Calculations on Pb at the Ti position (Pb_Ti) (7-fold site) in Ti5Se4 (space group No. 87) (1 in 15) with PBEsol+DMFT yield a maximum long-time d-shell magnetic moment in the paramagnetic phase of 0.334 Bohr magnetons and an instantaneous d-shell moment (maximum over sites) of 1.667 Bohr magnetons.
With rMS-RPBEl, we obtain for HfCuSiAs (100) (space group No. 129) (7.2 Å film) a work function Φ of 4.45 eV.
With r2SCAN+D4, we obtain for InSiO3 (space group No. 162) a mh* (harmonic average over directions) of 0.582 m_e.
With r2SCAN+SOC, we obtain for a neutral Ti-site vacancy (V_Ti) in TiRhPdCu (space group No. 47) (32-atom cell, from the pure elements) (remark: doubtful: it includes the strain energy of another functional's geometry) a formation energy E_f of 3.04 eV.
Calculations on Cu2GaAsSe4 (100) (space group No. 121) (5.7 Å film) with r2SCAN+D3(BJ)+SOC (remark: doubtful: it includes the strain energy of another functional's geometry) yield a specific surface energy of 0.62 J/m2.
Calculations on Y at the Ta position (Y_Ta) in Hf2TaS4Se2 (space group No. 156) (1 in 4) with HSE06 yield a DOS within ~0.4 eV of EF of 0.150 states/eV per atom.
With r2SCAN, we obtain for Si substituting for Al in Hf2WAl3 (space group R-3m) (1 in 12) a substitution energy E_sub of -0.14 eV.
Calculations on the (11-20) surface of Ti3VAl2N2 (space group P3m1) (4.4 Å film) with r2SCAN+D3(BJ) yield a work function Φ of 3.68 eV.
With HISS, we obtain for Ti2CoNiSi2 (010) (space group No. 26) (20.7 Å film) a DOS within ~0.2 eV of EF of 0.389 states/eV per atom.
With rVV10, we obtain for Sb at the Se position (Sb_Se) (site 3 of 3) in ordered SiS0.5Se1.5 (space group No. 8) (1 in 18) a net spin magnetic moment per cell of 1 Bohr magnetons and a maximum atom-resolved spin moment of 0.297 Bohr magnetons.
With PBEsol, we obtain for BaAuSbSe3 (space group No. 11) a bulk modulus B0 of 44 GPa.
With PBEsol, we obtain for Zr4CN (110) (space group No. 109) (8.1 Å film) a DOS within ~0.2 eV of EF of 0.928 states/eV per atom.
With HSE06, we obtain for Ca2Zn3Al (space group No. 194) a DOS within ~0.4 eV of EF of 0.331 states/eV per atom.
With MS-PBEl, we obtain for In2Ga3P4As (space group No. 8) a computed band-gap energy of 1.11 eV.
Calculations on a neutral Pt-on-Si antisite (Pt_Si) (site 1 of 3) in Y2CrPt3Si4 (space group No. 115) (30-atom cell) with r2SCAN+rVV10 yield a DOS within ~0.4 eV of EF of 0.390 states/eV per atom, a spin polarization P close to the Fermi level of -1.41 %, a net spin magnetic moment per cell of 8.503 Bohr magnetons and a maximum atom-resolved spin moment of 2.834 Bohr magnetons.
With r2SCAN+D3(BJ), we obtain for a neutral Ga-site vacancy (V_Ga) (next to 2 N) in Ga2NAs (space group No. 8) (32-atom cell, from the pure elements) a formation energy E_f of 1.59 eV.
Calculations on Hf2Zr2Al2C5 (space group No. 8) with TPSS yield a DOS within ~0.4 eV of EF of 0.315 states/eV per atom.
With r2SCAN+rVV10, we obtain for AuAl (space group No. 62) a DOS within ~0.4 eV of EF of 0.224 states/eV per atom.
With BEEF-vdW, we obtain for CoNi2 (001) (space group No. 141) (15.5 Å film) (remark: doubtful: it includes the strain energy of another functional's geometry) a specific surface energy of 2.41 J/m2.
Calculations on Hf3Zr2MnGaSb2 (space group No. 38) with PBEsol yield a DOS within ~0.4 eV of EF of 0.606 states/eV per atom, a spin polarization P close to the Fermi level of 15.66 %, a polycrystalline shear modulus in the Voigt-Reuss-Hill approximation of 44.81 GPa, a Hill-averaged Young's modulus of 118.4 GPa, a highest zone-center phonon frequency of the computed cell of 275.2 cm-1 and a maximum atom-resolved spin moment of 3.645 Bohr magnetons.
With LDA, we obtain for a (100) film of BiAlO3 (about 8 Å thick (on the ordered crystal's own axes), with La for the outermost Bi) a CBM depth below vacuum of 3.19 eV.
Calculations on Sr2Ti2AsSbOF2 (100) (space group No. 107) (8.1 Å film) with r2SCAN (remark: doubtful: the gap is so narrow that the bands may be crossed or inverted) yield a computed band-gap energy of 0.14 eV.
With SOGGA, we obtain for FeRh3Al2 (space group No. 123) a DOS within ~0.4 eV of EF of 0.534 states/eV per atom, a spin polarization P close to the Fermi level of -54.44 % and a maximum atom-resolved spin moment of 3.153 Bohr magnetons.
With BLYP, we obtain for a neutral Ru-site vacancy (V_Ru) (next to 4 Nb and 4 Ti) in Ti3TaNb2Ru6 (space group No. 164) (36-atom cell) a DOS within ~0.4 eV of EF of 0.971 states/eV per atom.